First-principles data

Calculations on a two-atom system of uncharged Y and Ta in free space (lowest-energy state found, zero impact parameter, as a function of c.m. collision energy) with scalar-relativistic LDA (remark: not checked against measurements; lacks spin-orbit coupling, which matters here) yield a minimum approach distance at an energy of 1 eV of 1.805 Å, a minimum approach distance at an energy of 3 eV of 1.737 Å, a minimum approach distance at an energy of 10 eV of 1.600 Å, a minimum approach distance at an energy of 30 eV of 1.415 Å and a minimum approach distance at an energy of 100 eV of 1.165 Å. Calculations on an In atom (bonded to 5 O; 3.73 Å from the defect) at an O vacancy holding two H (charge 0; as two H on metals; the missing O was bonded to 4 In; nearest metals In at 1.8 Å, In at 2.4 Å, In at 2.5 Å, In at 3.1 Å and In at 3.7 Å) in am-In$_{2}$O$_{3}$ with r²SCAN (remark: such values missed their lab check, which had only other elements; a learned potential made the glass; the sign means little, as η is near 1) yield a quadrupole coupling constant C_Q of ¹¹⁵In of 156 MHz and an asymmetry η$_{Q}$ of the quadrupole coupling tensor of 0.94. Calculations on Ta(OEt)5 adsorbed on hydroxylated α-Al2O3(0001), with 15.3 bridging OH per nm² (non-dissociative adsorption, θ = 0.73 nm⁻²) with r2SCAN+rVV10 (remark: not checked against measurements; counts from the monomer, though the vapour can be largely dimers) yield an E$_{ad}$ (negative values indicate attraction to the surface) of -2.05 eV. With TASK, we obtain for an O vacancy near the interface of amorphous Al$_{2}$O$_{3}$ on bixbyite In$_{2}$O$_{3}$(001) (distance to interface 1 = 1.9 Å, in a-Al$_{2}$O$_{3}$, Al coordination number 3) (remark: one site in one model; one charge is only metastable; includes a wider rearrangement of the stack; not converged with the cell's size; a lower structure may be missing; the same calculation in HSE06 missed its lab check) an ε(+2/0) relative to the valence band maximum of bixbyite In$_{2}$O$_{3}$ of 3.93 eV. With TASK on r2SCAN+rVV10 geometries, we obtain for a wurtzite AlN(0001) capacitor with short-circuited Rh(001) electrodes (8 cation layers, fcc rhodium pseudomorphic to the film, single ferroelectric domain, abrupt junctions) (remark: the same calculation in r2SCAN+rVV10 missed its lab check; includes any change in the interface's bonding) a Φ$_{n}$(P away from electrode) − Φ$_{n}$(P toward electrode) of 0.07 eV. Calculations on the reaction Si-OH + HCl → Si-Cl + H2O of one molecule with one Si-OH bond in amorphous SiO$_{2}$ (OH/Si = 1/6, modeled as Si$_{36}$O$_{75}$H$_{6}$) (single site chosen for a low-energy product: bond length 1.62 Å, Si under attack bound to 4 O, departing O bound to 1 H and 1 Si with a bond angle of 124°) with PBE0-D3(BJ) on r2SCAN+rVV10 geometries (remark: the glass is a bond-switching model) yield a calculated E$_{LUMO}$ − E$_{HOMO}$ at Γ for the starting cell without the molecule of 8.32 eV, a calculated Γ-point band gap of the supercell in the pre-reaction complex of 8.25 eV, a calculated supercell bandgap at the Γ point in the transition state of 7.14 eV and a calculated Γ-point band gap of the product supercell of 8.35 eV. Calculations on a freestanding HfO$_{2}$ membrane with (001) faces and 6 cation layers, derived from the tetragonal P42/nmc polymorph (indices referred to a 3.6 × 3.6 × 5.2 Å cell, 1 O adsorbed as peroxide per 25 Å² surface cell on each side) with r2SCAN+rVV10 (remark: not checked against measurements; it may have no barrier to the lower form; only metastable) yield a mean cation–anion bond length in cation layer 1 (numbered from the higher-vacuum-level side) of 2.109 Å, a mean cation–anion bond length in cation layer 2 (numbered from the higher-vacuum-level side) of 2.125 Å, a mean cation–anion bond length in cation layer 3 (numbered from the higher-vacuum-level side) of 2.133 Å, a mean cation–anion bond length in cation layer 4 (numbered from the higher-vacuum-level side) of 2.132 Å, a mean cation–anion bond length in cation layer 5 (numbered from the higher-vacuum-level side) of 2.121 Å and a mean cation–anion bond length in cation layer 6 (numbered from the higher-vacuum-level side) of 2.101 Å. Calculations on a freestanding Hf$_{0.5}$Zr$_{0.5}$O$_{2}$ membrane with (100) faces and 8 cation layers, derived from the tetragonal P42/nmc polymorph (Miller indices referred to a 3.6 × 3.6 × 5.2 Å cell, alternating Hf and Zr planes, 5 H$_{2}$O adsorbed per 37 Å² cell on each surface) with r2SCAN+rVV10 (remark: not checked against measurements; some molecules are loosely bound and turn easily; sensitive to the arrangement of H) yield an average Bader charge on the cations of cation plane 1, counting from the surface of higher vacuum energy of 2.66 e, an average Bader charge on the cations of cation plane 2, counting from the surface of higher vacuum energy of 2.69 e, an average Bader charge on the cations of cation plane 3, counting from the surface of higher vacuum energy of 2.68 e, an average Bader charge on the cations of cation plane 4, counting from the surface of higher vacuum energy of 2.68 e, an average Bader charge on the cations of cation plane 5, counting from the surface of higher vacuum energy of 2.68 e and an average Bader charge on the cations of cation plane 6, counting from the surface of higher vacuum energy of 2.67 e.